Relaxed structures from a DFT study of Cd on In's site at the In core of the 30° Shockley partial in InP (F-43m)

They can include metastable forms and reference structures, such as a clean host or a free molecule. Learned potentials proposed many of the starting structures, and made any amorphous part.

The defect in the perfect supercell (CdIn287P288), relaxed in r2SCAN:
576
Lattice="21.7031 -20.4618 0 21.7031 20.4618 0 0 0 16.707" pbc="T T T"
P 21.703 -17.905 0
In 24.113 -17.053 0
P 16.88 -14.494 0
P 24.113 -14.495 0
In 19.292 -13.642 0
In 26.525 -13.642 0
P 12.057 -11.084 0
P 19.291 -11.084 0
P 26.523 -11.085 0.001
In 14.469 -10.233 0
In 21.703 -10.232 0
P 14.469 -7.674 0
P 21.702 -7.673 0
P 28.928 -7.674 0.006
In 9.645 -6.821 0
In 16.88 -6.821 0
In 24.115 -6.822 0
P 9.646 -4.263 0
P 16.881 -4.263 0
P 24.117 -4.264 -0.001
P 31.357 -4.272 -0.001
In 4.821 -3.411 0
In 12.057 -3.41 0
In 19.293 -3.411 0
P 4.823 -0.853 0
P 12.057 -0.852 0
P 19.293 -0.853 -0.001
P 26.528 -0.855 -0.001
P 40.995 -0.855 -0.001
P 33.759 -0.85 0.004
In 7.233 0 0
In 14.469 0.002 0
In 21.705 0 -0.001
In 28.942 -0.006 -0.002
P 7.235 2.558 0
P 14.468 2.559 -0.001
P 21.703 2.558 -0.001
P 28.938 2.555 0
P 36.172 2.558 0.001
In 9.646 3.413 0
In 16.879 3.413 -0.001
In 24.115 3.41 -0.001
In 31.349 3.407 0
In 38.584 3.408 0
P 9.647 5.969 0
P 16.878 5.97 -0.001
P 24.114 5.968 -0.001
P 31.348 5.967 0
In 12.057 6.834 -0.001
In 19.288 6.826 0
In 26.525 6.82 0
In 33.76 6.818 0.001
P 19.288 9.382 -0.002
P 26.525 9.378 0
In 21.697 10.234 0
In 28.936 10.23 0
In 14.472 10.259 0.011
P 14.47 12.79 0.003
P 21.703 12.791 -0.002
P 28.938 12.789 0
In 16.856 13.626 0.011
In 24.111 13.641 0
P 24.114 16.199 0
In 19.28 17.045 -0.002
In 21.7 20.459 0
In 20.496 -17.054 2.088
P 20.497 -14.495 2.089
P 27.733 -14.493 2.088
In 15.674 -13.643 2.089
In 22.908 -13.642 2.089
P 15.674 -11.084 2.089
P 22.908 -11.084 2.089
P 30.146 -11.081 2.086
In 10.851 -10.232 2.089
In 18.086 -10.232 2.089
In 25.32 -10.232 2.089
P 10.852 -7.674 2.088
P 18.085 -7.673 2.088
P 25.315 -7.674 2.091
P 32.559 -7.667 2.081
In 13.263 -6.821 2.088
In 20.498 -6.822 2.089
In 27.728 -6.824 2.09
In 34.987 -6.839 2.074
P 6.029 -4.263 2.088
P 13.263 -4.263 2.088
P 20.498 -4.263 2.088
P 27.734 -4.264 2.088
P 34.963 -4.271 2.081
In 8.439 -3.41 2.088
In 15.675 -3.41 2.088
In 22.911 -3.411 2.088
In 30.151 -3.419 2.08
In 37.372 -3.422 2.079
P 1.206 -0.852 2.089
P 8.44 -0.852 2.088
P 15.675 -0.852 2.088
P 22.91 -0.853 2.087
P 30.145 -0.857 2.088
P 37.376 -0.858 2.086
In 3.616 0 2.089
In 10.851 0.001 2.088
In 18.087 0 2.087
In 25.323 -0.002 2.087
In 32.555 -0.002 2.089
In 39.786 -0.005 2.086
P 3.618 2.558 2.089
P 10.852 2.558 2.088
P 18.086 2.558 2.087
P 25.32 2.557 2.087
P 32.554 2.559 2.09
P 39.789 2.555 2.088
In 6.029 3.412 2.088
In 13.262 3.414 2.088
In 20.497 3.412 2.087
In 27.733 3.408 2.088
In 34.966 3.407 2.089
P 13.262 5.97 2.087
P 20.496 5.969 2.087
P 27.731 5.967 2.088
P 34.966 5.967 2.089
In 8.441 6.825 2.087
In 15.675 6.819 2.092
In 22.907 6.822 2.088
In 30.142 6.819 2.089
P 15.677 9.37 2.092
P 22.908 9.38 2.087
P 30.143 9.378 2.088
In 10.857 10.239 2.08
In 18.082 10.234 2.09
In 25.318 10.231 2.088
P 18.097 12.79 2.092
P 25.321 12.789 2.088
In 20.501 13.641 2.092
In 27.731 13.641 2.088
P 20.497 16.2 2.087
In 22.906 17.051 2.089
P 21.703 -17.905 4.177
In 24.114 -17.052 4.177
P 16.88 -14.496 4.177
P 24.115 -14.494 4.177
In 19.291 -13.643 4.177
In 26.527 -13.64 4.176
P 12.057 -11.084 4.177
P 19.291 -11.084 4.177
P 26.527 -11.083 4.177
In 14.468 -10.232 4.177
In 21.703 -10.232 4.178
In 28.941 -10.23 4.175
P 14.468 -7.674 4.177
P 21.701 -7.674 4.178
P 28.939 -7.672 4.176
In 9.646 -6.821 4.177
In 16.88 -6.821 4.177
In 24.113 -6.822 4.178
In 31.355 -6.825 4.168
P 9.646 -4.263 4.177
P 16.881 -4.263 4.176
P 24.115 -4.263 4.176
P 31.35 -4.265 4.175
P 38.581 -4.265 4.174
In 4.822 -3.41 4.177
In 12.057 -3.41 4.177
In 19.293 -3.411 4.176
In 26.529 -3.412 4.176
In 33.766 -3.419 4.168
P 4.824 -0.852 4.177
P 12.058 -0.852 4.177
P 19.292 -0.853 4.176
P 26.526 -0.853 4.176
P 33.76 -0.856 4.176
P 40.994 -0.854 4.176
In 7.234 0.001 4.177
In 14.469 0.001 4.177
In 21.704 0 4.176
In 28.94 -0.005 4.176
In 36.172 -0.007 4.174
P 7.235 2.559 4.177
P 14.469 2.559 4.176
P 21.703 2.558 4.176
P 28.938 2.556 4.177
P 36.172 2.555 4.177
In 9.646 3.414 4.177
In 16.881 3.408 4.178
In 24.115 3.41 4.176
In 31.348 3.409 4.178
In 38.583 3.407 4.177
P 9.647 5.971 4.176
P 16.882 5.964 4.179
P 24.114 5.968 4.176
P 31.348 5.968 4.177
In 12.059 6.826 4.176
In 19.291 6.822 4.177
In 26.525 6.82 4.177
In 33.76 6.819 4.178
P 12.058 9.382 4.174
P 19.293 9.378 4.177
P 26.526 9.378 4.176
In 14.473 10.233 4.176
In 21.702 10.232 4.178
In 28.936 10.231 4.177
P 14.469 12.789 4.185
P 21.71 12.789 4.179
P 28.939 12.789 4.176
In 16.879 13.636 4.175
In 24.117 13.642 4.178
P 24.115 16.2 4.177
In 19.288 17.047 4.175
In 21.701 20.46 4.177
In 20.497 -17.053 6.265
P 20.497 -14.495 6.265
P 27.733 -14.492 6.265
In 15.674 -13.644 6.265
In 22.909 -13.642 6.265
P 15.674 -11.085 6.265
P 22.909 -11.084 6.265
P 30.145 -11.081 6.265
In 10.851 -10.232 6.266
In 18.085 -10.232 6.265
In 25.322 -10.231 6.265
P 10.852 -7.673 6.265
P 18.084 -7.674 6.265
P 25.321 -7.673 6.265
P 32.553 -7.67 6.265
In 13.263 -6.821 6.265
In 20.495 -6.821 6.265
In 27.735 -6.823 6.265
In 34.968 -6.823 6.267
P 6.03 -4.262 6.265
P 13.263 -4.263 6.265
P 20.498 -4.263 6.265
P 27.733 -4.264 6.264
P 34.963 -4.263 6.264
In 8.44 -3.409 6.265
In 15.675 -3.41 6.265
In 22.91 -3.411 6.265
In 30.148 -3.416 6.264
In 37.376 -3.418 6.264
P 1.205 -0.853 6.265
P 8.441 -0.852 6.265
P 15.675 -0.852 6.265
P 22.909 -0.852 6.264
P 30.144 -0.855 6.264
P 37.376 -0.856 6.265
In 3.616 0 6.265
In 10.852 0.002 6.265
In 18.087 -0.002 6.265
In 25.321 -0.001 6.265
In 32.557 -0.006 6.264
In 39.787 -0.004 6.265
P 3.618 2.558 6.265
P 10.852 2.559 6.265
P 18.088 2.555 6.265
P 25.32 2.558 6.265
P 32.554 2.555 6.265
P 39.789 2.556 6.265
In 6.029 3.412 6.265
In 13.263 3.414 6.265
In 20.498 3.41 6.265
In 27.732 3.408 6.265
In 34.966 3.406 6.266
P 13.263 5.97 6.265
P 20.498 5.967 6.265
P 27.731 5.967 6.265
P 34.966 5.966 6.265
In 8.442 6.824 6.265
In 15.675 6.822 6.266
In 22.909 6.821 6.266
In 30.142 6.821 6.265
P 15.676 9.377 6.266
P 22.91 9.378 6.265
P 30.142 9.379 6.265
In 10.856 10.234 6.265
In 18.086 10.232 6.266
In 25.32 10.231 6.266
P 18.089 12.789 6.265
P 25.325 12.789 6.265
In 20.498 13.641 6.266
In 27.734 13.642 6.265
P 20.497 16.199 6.265
In 22.907 17.051 6.266
P 14.468 12.79 8.349
P 21.703 -17.905 8.354
In 24.114 -17.052 8.354
P 16.88 -14.496 8.354
P 24.115 -14.494 8.354
In 19.291 -13.643 8.354
In 26.527 -13.64 8.354
P 12.057 -11.084 8.354
P 19.291 -11.084 8.353
P 26.527 -11.083 8.354
In 14.468 -10.232 8.354
In 21.703 -10.232 8.353
In 28.941 -10.229 8.356
P 14.468 -7.673 8.354
P 21.701 -7.674 8.352
P 28.938 -7.672 8.354
In 9.646 -6.821 8.354
In 16.879 -6.821 8.354
In 24.113 -6.821 8.352
In 31.355 -6.825 8.361
P 9.646 -4.263 8.353
P 16.88 -4.263 8.354
P 24.115 -4.263 8.352
P 31.35 -4.264 8.354
P 38.581 -4.265 8.355
In 4.822 -3.41 8.353
In 12.057 -3.41 8.354
In 19.293 -3.411 8.354
In 26.529 -3.412 8.354
In 33.765 -3.419 8.36
P 4.824 -0.852 8.353
P 12.058 -0.852 8.353
P 19.293 -0.853 8.354
P 26.526 -0.853 8.352
P 33.76 -0.856 8.353
P 40.994 -0.854 8.354
In -0.002 -0.002 8.354
In 7.234 0.002 8.353
In 14.469 0.001 8.354
In 21.704 0 8.354
In 28.939 -0.005 8.354
In 36.171 -0.007 8.355
P 7.235 2.559 8.353
P 14.469 2.559 8.354
P 21.703 2.558 8.354
P 28.937 2.556 8.353
P 36.171 2.555 8.354
In 9.646 3.414 8.354
In 16.881 3.409 8.353
In 24.115 3.41 8.354
In 31.348 3.409 8.352
In 38.582 3.407 8.354
P 9.647 5.971 8.354
P 16.882 5.965 8.353
P 24.114 5.968 8.354
P 31.348 5.969 8.353
In 12.059 6.827 8.355
In 19.291 6.822 8.354
In 26.525 6.82 8.354
In 33.76 6.819 8.354
P 12.058 9.383 8.356
P 19.293 9.378 8.353
P 26.526 9.378 8.354
In 14.472 10.234 8.356
In 21.702 10.232 8.354
In 28.936 10.231 8.354
P 21.709 12.789 8.352
P 28.939 12.789 8.354
In 16.879 13.636 8.355
In 24.117 13.642 8.353
P 24.115 16.2 8.354
In 19.287 17.047 8.355
In 20.496 -17.054 10.442
P 20.497 -14.495 10.442
P 27.733 -14.493 10.442
In 15.674 -13.643 10.442
In 22.908 -13.642 10.442
P 15.674 -11.084 10.442
P 22.907 -11.084 10.441
P 30.145 -11.081 10.444
In 10.851 -10.232 10.442
In 18.086 -10.232 10.442
In 25.32 -10.232 10.442
P 10.852 -7.673 10.442
P 18.085 -7.673 10.442
P 25.315 -7.674 10.439
P 32.558 -7.667 10.448
In 13.263 -6.821 10.442
In 20.498 -6.822 10.442
In 27.727 -6.823 10.441
P 6.029 -4.262 10.442
P 13.263 -4.263 10.442
P 20.498 -4.263 10.442
P 27.733 -4.264 10.441
P 34.962 -4.269 10.446
In 8.439 -3.41 10.442
In 15.675 -3.41 10.442
In 22.911 -3.412 10.442
In 30.151 -3.419 10.449
In 37.372 -3.421 10.45
P 1.207 -0.852 10.442
P 8.44 -0.852 10.441
P 15.675 -0.852 10.442
P 22.91 -0.853 10.442
P 30.144 -0.856 10.441
P 37.376 -0.857 10.443
In 3.617 0 10.442
In 10.851 0.001 10.442
In 18.087 0 10.442
In 25.323 -0.002 10.443
In 32.555 0 10.44
In 39.786 -0.005 10.444
P 3.618 2.558 10.442
P 10.851 2.558 10.441
P 18.086 2.558 10.443
P 25.321 2.557 10.442
P 32.553 2.56 10.44
P 39.789 2.556 10.442
In 6.029 3.412 10.442
In 13.262 3.414 10.442
In 20.497 3.412 10.442
In 27.733 3.408 10.442
In 34.966 3.408 10.442
P 13.262 5.97 10.444
P 20.496 5.969 10.443
P 27.732 5.967 10.442
P 34.966 5.968 10.442
In 8.441 6.825 10.444
In 15.675 6.82 10.441
In 22.907 6.822 10.443
In 30.142 6.819 10.442
P 15.676 9.372 10.44
P 22.908 9.38 10.443
P 30.143 9.378 10.442
In 10.857 10.239 10.45
In 18.082 10.234 10.441
In 25.318 10.232 10.443
P 18.097 12.79 10.438
P 25.321 12.789 10.443
In 20.501 13.641 10.44
In 27.731 13.641 10.443
P 20.498 16.2 10.443
In 22.906 17.051 10.442
In 34.987 -6.838 10.461
P 21.703 -17.905 12.53
In 24.114 -17.052 12.53
P 16.88 -14.494 12.53
P 24.113 -14.495 12.53
In 19.292 -13.642 12.53
In 26.525 -13.641 12.53
P 12.057 -11.084 12.531
P 19.291 -11.084 12.53
P 26.524 -11.085 12.53
In 14.469 -10.233 12.53
In 21.703 -10.232 12.53
In 28.937 -10.229 12.534
P 14.469 -7.674 12.53
P 21.702 -7.674 12.53
P 28.928 -7.673 12.524
In 9.645 -6.821 12.531
In 16.88 -6.821 12.53
In 24.115 -6.822 12.53
P 9.646 -4.263 12.53
P 16.881 -4.263 12.53
P 24.116 -4.264 12.53
P 31.357 -4.271 12.53
P 38.58 -4.268 12.536
In 4.821 -3.41 12.53
In 12.057 -3.41 12.53
In 19.293 -3.411 12.53
In 26.531 -3.415 12.531
P 4.823 -0.852 12.53
P 12.057 -0.852 12.53
P 19.293 -0.853 12.53
P 26.528 -0.855 12.53
P 40.995 -0.855 12.53
P 33.757 -0.848 12.524
In 7.234 0 12.53
In 14.469 0.002 12.53
In 21.705 0 12.53
In 28.942 -0.006 12.531
In 36.17 -0.005 12.533
P 7.235 2.558 12.53
P 14.468 2.559 12.53
P 21.703 2.558 12.53
P 28.938 2.555 12.53
P 36.172 2.558 12.53
In 9.646 3.413 12.53
In 16.879 3.413 12.531
In 24.115 3.41 12.53
In 31.349 3.408 12.53
In 38.583 3.408 12.53
P 9.647 5.969 12.531
P 16.878 5.97 12.532
P 24.114 5.968 12.531
P 31.349 5.967 12.53
In 12.057 6.834 12.532
In 19.288 6.826 12.531
In 26.525 6.82 12.531
In 33.76 6.818 12.531
P 12.06 9.386 12.537
P 19.288 9.382 12.532
P 26.525 9.378 12.531
In 21.697 10.234 12.531
In 28.936 10.23 12.531
In 14.471 10.26 12.523
P 14.47 12.791 12.53
P 21.703 12.791 12.532
P 28.938 12.789 12.53
In 16.855 13.626 12.52
In 24.112 13.641 12.531
P 24.114 16.2 12.531
In 19.281 17.046 12.531
In 21.701 20.459 12.53
In 31.352 -6.839 12.556
In 33.775 -3.416 12.553
In 20.499 -17.051 14.619
P 20.498 -14.492 14.619
P 27.727 -14.499 14.619
In 15.675 -13.644 14.619
In 22.91 -13.641 14.619
P 15.674 -11.084 14.619
P 22.908 -11.083 14.619
P 30.136 -11.094 14.619
In 10.851 -10.233 14.619
In 18.086 -10.232 14.619
In 25.321 -10.231 14.619
In 32.54 -10.204 14.619
P 10.852 -7.674 14.619
P 18.086 -7.674 14.619
P 25.318 -7.673 14.618
P 32.553 -7.673 14.618
In 13.263 -6.822 14.619
In 20.498 -6.822 14.619
In 27.735 -6.827 14.619
Cd 34.965 -6.827 14.622
P 6.029 -4.263 14.618
P 13.263 -4.263 14.618
P 20.499 -4.263 14.618
P 27.736 -4.266 14.618
P 34.968 -4.261 14.616
In 8.439 -3.41 14.619
In 15.675 -3.41 14.619
In 22.912 -3.412 14.618
In 30.155 -3.422 14.618
In 37.349 -3.412 14.618
P 1.205 -0.854 14.619
P 8.44 -0.852 14.618
P 15.675 -0.852 14.618
P 22.91 -0.853 14.618
P 30.147 -0.858 14.618
P 37.385 -0.845 14.618
In 3.615 -0.002 14.619
In 10.851 0.001 14.619
In 18.087 0 14.618
In 25.323 -0.002 14.618
In 32.56 -0.006 14.619
In 39.791 0.002 14.618
P 3.615 2.555 14.619
P 10.852 2.559 14.619
P 18.086 2.558 14.618
P 25.321 2.557 14.618
P 32.555 2.557 14.619
P 39.792 2.562 14.618
In 6.026 3.408 14.619
In 13.262 3.416 14.619
In 20.497 3.413 14.618
In 27.733 3.408 14.619
In 34.966 3.407 14.619
P 13.262 5.972 14.619
P 20.495 5.97 14.618
P 27.731 5.967 14.619
P 34.966 5.967 14.619
In 8.435 6.817 14.619
In 15.671 6.835 14.619
In 22.906 6.823 14.619
In 30.142 6.819 14.619
P 15.666 9.387 14.619
P 22.907 9.38 14.619
P 30.143 9.378 14.619
In 18.073 10.241 14.619
In 25.317 10.231 14.619
P 18.077 12.796 14.619
P 25.321 12.789 14.619
In 20.484 13.639 14.619
In 27.731 13.641 14.619
P 20.495 16.199 14.618
In 22.903 17.049 14.619
In 28.936 -10.23 16.704
In 31.352 -6.84 16.681
P 38.579 -4.269 16.7
In 26.531 -3.415 16.705
In 33.776 -3.418 16.681
In 36.17 -0.005 16.704
P 12.06 9.386 16.7
